{"formula": "Co5Si", "sg": "Cmmm", "case": "no spin", "xc": "AM05", "density of states within about 0.4 eV of the Fermi level [states/eV per atom]": 1.669}
{"formula": "TaW4MoN6", "sg": "P3m1", "xc": "optB88-vdW", "density of states within about 0.4 eV of the Fermi level [states/eV per atom]": 0.680}
{"formula": "Cs3RbIr2Cl2Br10", "sg": "Pmm2", "xc": "LDA", "density of states within about 0.4 eV of the Fermi level [states/eV per atom]": 0.861}
{"formula": "RhNiSi3Ge", "sg": "P21/m", "xc": "PBEsol", "remark": "doubtful: the average over energy may be far from the value at the Fermi level itself, and can even change the other way", "density of states within about 0.4 eV of the Fermi level [states/eV per atom]": 0.266}
{"formula": "IrCo2Ni8", "sg": "C2/m", "case": "-2% uniaxial strain along [010]", "xc": "r²SCAN", "density of states within about 0.4 eV of the Fermi level [states/eV per atom]": 0.999, "spin polarisation near the Fermi level [%]": -64.33, "largest spin moment on one atom [μB]": 1.970}
{"formula": "Pb2VMo2Se10", "sg": "P-3m1", "xc": "r2SCAN+rVV10", "density of states within about 0.4 eV of the Fermi level [states/eV per atom]": 0.691, "spin polarisation near the Fermi level [%]": 17.19, "largest spin moment on one atom [μB]": 1.534}
{"formula": "Al3Se2S", "sg": "C2/c", "xc": "r²SCAN", "density of states within about 0.4 eV of the Fermi level [states/eV per atom]": 0.370, "energy relative to the Immm order [meV/atom]": 0.594}
{"formula": "ZrTi3B2", "sg": "Cm", "xc": "HSE06", "density of states within about 0.4 eV of the Fermi level [states/eV per atom]": 0.517}
{"formula": "LaCoGe", "sg": "P4/nmm", "case": "no spin", "xc": "vdW-DF-cx", "density of states within about 0.4 eV of the Fermi level [states/eV per atom]": 0.881}
{"formula": "SnMn2SeS2", "sg": "C2/m", "xc": "PBEsol", "remark": "not the ground state", "density of states within about 0.4 eV of the Fermi level [states/eV per atom]": 0.573, "spin polarisation near the Fermi level [%]": -43.79, "largest spin moment on one atom [μB]": 2.816}
{"formula": "In3Bi3Se7S", "sg": "R3m", "xc": "v2-sregTM", "density of states within about 0.4 eV of the Fermi level [states/eV per atom]": 0.253}
{"formula": "Ta11NbCr4", "sg": "Pm-3m", "xc": "WC", "density of states within about 0.4 eV of the Fermi level [states/eV per atom]": 1.233}
{"formula": "Ga3B4N6As", "sg": "R3m", "xc": "vdW-DF-C09", "density of states within about 0.4 eV of the Fermi level [states/eV per atom]": 0.035}
{"formula": "C12H12Cl4AuN2", "sg": "P-1", "xc": "vdW-DF3-opt2", "density of states within about 0.4 eV of the Fermi level [states/eV per atom]": 0.131}
{"formula": "H6MnO3F3", "sg": "R3m", "xc": "PBEsol", "density of states within about 0.4 eV of the Fermi level [states/eV per atom]": 0.179, "spin polarisation near the Fermi level [%]": 99.96, "largest spin moment on one atom [μB]": 3.663}
{"formula": "Ag6BiSbO8", "sg": "R3", "case": "on the lattice of Ag6BiAsO8", "xc": "r²SCAN", "density of states within about 0.4 eV of the Fermi level [states/eV per atom]": 0.319}